Calculated properties

Calculations on the reaction Ga(C2H5)2* → GaH(C2H5)* + C2H4(g) (β-hydride elimination; the group's β H atom goes to the Ga atom that bore the alkyl) at the two atoms of one dimer (Ge-Ga(C2H5)2 and Ge-H) on 2×1-reconstructed Ge(001), otherwise H-terminated (lateral cell area of 2.56 nm²) with transition-state theory on rev-vdW-DF2//r²SCAN+rVV10 (remark: not checked against measurements; the products lie above the transition state) yield a log10 of the rate constant of crossing the barrier in s⁻¹ (300 °C) of 2.1, a log10 of the rate constant of crossing the barrier in s⁻¹ (400 °C) of 3.7 and a log10 of the rate constant of crossing the barrier in s⁻¹ (500 °C) of 4.9.

With transition-state theory on HSE06-D3(BJ)//r²SCAN+rVV10, we obtain for the reaction O-Sn(tBu)(NMe2)2* + H2O → O-Sn(tBu)(NMe2)(OH)* + HNMe2 (co-reactant's ligand exchange; following O-H* + Sn(tBu)(NMe2)3 → O-Sn(tBu)(NMe2)2* + HNMe2; the grafted Sn is bonded to one O of the surface) on (101)-oriented alpha-cristobalite SiO2 with a silanol number of 4.9 OH/nm2 (all single silanols) (lateral cell size 1.63 nm²) (remark: r2SCAN+rVV10 missed its lab check on barriers; the products lie above the transition state) a log10 of the rate constant of crossing the barrier in s⁻¹ (from the adsorbed state, 400 °C) of 9.2.

Calculations on the etch step (*N)2(*NH)SiH + H2O(g) → (*N)2SiH(OH)···*NH2 (H2O adding across the Si-N back bond (to *NH)) on β-Si3N4(0001) surface with 6.0 NH2 groups and 6.0 NH groups per nm² (1.50 nm² slab model) with transition-state theory on HSE06-D3(BJ)//r²SCAN+rVV10 with a CCSD(T) cluster correction (remark: r2SCAN+rVV10 missed its lab check on barriers) yield a log10 of the rate constant of crossing the barrier in s⁻¹ (from the adsorbed state, 25 °C) of -18.4 and a log10 of the rate constant of crossing the barrier in s⁻¹ (from the adsorbed state, 250 °C) of -5.2.

With transition-state theory on ωB97M-V//r²SCAN+rVV10, we obtain for the reaction N-AlMe(OiPr)* + N2H4 → N-Al(OiPr)(NHNH2)* + CH4 (co-reactant's ligand exchange; following N-H* + AlMe2(OiPr) → N-AlMe(OiPr)* + CH4; the grafted Al is bonded to one N and one NH2 of the surface) on AlN(10-10), with one NH2 on each top Al and one H on each top N (0.93 nm² cell) (remark: r2SCAN+rVV10 missed its lab check on barriers; a higher saddle may lie on the way; a lower path may exist) a log10 of the rate constant of crossing the barrier in s⁻¹ (from the adsorbed state, 300 °C) of -2.3 and a log10 of the rate constant of crossing the barrier in s⁻¹ (from the adsorbed state, 400 °C) of -0.1.

With transition-state theory on RPBE//r²SCAN+rVV10, we obtain for the reaction H2O(g) → OH* + H* (dissociative adsorption) at facing atoms of two dimer rows (bare Si and bare Si) on (2×1) reconstruction of clean Si(001) (lateral cell size 2.36 nm²) (remark: r2SCAN+rVV10 missed its lab check on barriers; a state with two lone dangling bonds may have a lower, spin-polarized form) a log10 of the rate constant of crossing the barrier in s⁻¹ (from the adsorbed state, 800 °C) of 9.8 and a log10 of the rate constant of crossing the barrier in s⁻¹ (from the adsorbed state, 1000 °C) of 10.3.

Calculations on the reaction O-H* + InMe3 → O-InMe2* + CH4 (first ligand exchange) on hydroxylated monoclinic HfO2(-111) with 2.3 terminal OH, 2.3 bridging OH and 2.3 H2O per nm² (lateral cell area of 1.31 nm²) with transition-state theory on HSE06-D3(BJ)//r²SCAN+rVV10 (remark: r2SCAN+rVV10 missed its lab check on barriers; other bonds change too) yield a log10 of the rate constant of crossing the barrier in s⁻¹ (from the adsorbed state, 100 °C) of 5.6, a log10 of the rate constant of crossing the barrier in s⁻¹ (from the adsorbed state, 200 °C) of 7.3, a log10 of the rate constant of crossing the barrier in s⁻¹ (from the adsorbed state, 300 °C) of 8.3 and a log10 of the rate constant of crossing the barrier in s⁻¹ (from the adsorbed state, 400 °C) of 9.1.

With transition-state theory on HSE06-D3(BJ)//r²SCAN+rVV10, we obtain for the reaction OH* + phenol → OPh* + H2O (surface group's replacement) on hydroxylated β-Ga2O3(010), with 5.8 terminal OH and 5.8 bridging OH per nm² (1.37 nm² cell) (remark: not checked against measurements; the barrier may be largely the molecule's release from another site; the products lie above the transition state) a log10 of the rate constant of crossing the barrier in s⁻¹ (from the adsorbed state, 100 °C) of 6.4, a log10 of the rate constant of crossing the barrier in s⁻¹ (from the adsorbed state, 200 °C) of 7.8, a log10 of the rate constant of crossing the barrier in s⁻¹ (from the adsorbed state, 300 °C) of 8.7 and a log10 of the rate constant of crossing the barrier in s⁻¹ (from the adsorbed state, 400 °C) of 9.3.

With transition-state theory on r²SCAN+rVV10, we obtain for the reaction O-InMe2* + N2O → O-InMe(OMe)* + N2 (oxidant's insertion; following O-H* + InMe3 → O-InMe2* + CH4; the grafted In is bonded to one O and one OH of the surface) on hydroxylated bixbyite In2O3(111) with 3.4 bridging OH nm⁻² (lateral cell size 1.78 nm²) (remark: not checked against measurements) a log10 of the rate constant of crossing the barrier in s⁻¹ (from the adsorbed state, 300 °C) of -4.7 and a log10 of the rate constant of crossing the barrier in s⁻¹ (from the adsorbed state, 400 °C) of -2.0.

With transition-state theory on HSE06-D3(BJ)//r²SCAN+rVV10, we obtain for the reaction CH3* + H* → CH4(g) (recombinative desorption) at an adatom and the nearest rest atom (N-CH3 and In-H) on otherwise H-terminated InN(0001)-(2×2) with N adatoms (lateral cell area of 1.30 nm²) (remark: r2SCAN+rVV10 missed its lab check on barriers; a lower path may exist) a log10 of the rate constant of crossing the barrier in s⁻¹ (400 °C) of -18.0, a log10 of the rate constant of crossing the barrier in s⁻¹ (550 °C) of -12.2 and a log10 of the rate constant of crossing the barrier in s⁻¹ (700 °C) of -8.2.

With transition-state theory on rev-vdW-DF2//r²SCAN+rVV10, we obtain for the reaction SiHCl2* → SiHCl* + Cl* (decomposition of an adsorbed fragment; the group's Cl moves to a surface Si atom that is three or more bonds from its site, and its Si atom bonds to a surface Si atom that is two bonds from its site) at the two atoms of one dimer (Si-SiHCl2 and Si-H) on otherwise clean 2×1 surface of fully strained Si0.5Ge0.5(001) on Si, in-plane strain −2.0% (lateral cell area of 2.36 nm²) (remark: r2SCAN+rVV10 missed its lab check on barriers; a state with two lone dangling bonds may have a lower, spin-polarized form; one random arrangement of the alloy) a log10 of the rate constant of crossing the barrier in s⁻¹ (400 °C) of 8.0, a log10 of the rate constant of crossing the barrier in s⁻¹ (600 °C) of 9.0, a log10 of the rate constant of crossing the barrier in s⁻¹ (800 °C) of 9.7 and a log10 of the rate constant of crossing the barrier in s⁻¹ (1000 °C) of 10.1.

With transition-state theory on HSE06-D3(BJ)//r²SCAN+rVV10, we obtain for the etch step *Ga + *AsH + HF(g) + NH3(g) → *Ga-F + *AsH-H + NH3(g) (HF splitting its H-F bond over Ga and AsH, with NH3 as the proton's relay) on GaAs(110), with one OH on each top Ga and one H on each top As (1.35 nm² cell) (remark: not checked against measurements; the products lie above the transition state; the surface is metastable, as it has a lower form; this method's largest rise lies between other states) a log10 of the rate constant of crossing the barrier in s⁻¹ (from an intermediate, 25 °C) of -19.5, a log10 of the rate constant of crossing the barrier in s⁻¹ (from an intermediate, 250 °C) of -4.7 and a log10 of the rate constant of crossing the barrier in s⁻¹ (from an intermediate, 600 °C) of 3.4.

With transition-state theory on rev-vdW-DF2//r²SCAN+rVV10, we obtain for the reaction C2H5* → H* + C2H4(g) (β-hydride elimination; the group's β H atom goes to a surface As atom that is bonded to its site) at a threefold atom at the trench's edge and the dimer atom that it bears (In-C2H5 and bare As) on β2(2×4) InAs (001) slab with an otherwise bare surface (lateral cell area of 2.96 nm²) (remark: not checked against measurements) a log10 of the rate constant of crossing the barrier in s⁻¹ (from the start of the path, 400 °C) of 3.9, a log10 of the rate constant of crossing the barrier in s⁻¹ (from the start of the path, 550 °C) of 5.5 and a log10 of the rate constant of crossing the barrier in s⁻¹ (from the start of the path, 700 °C) of 6.7.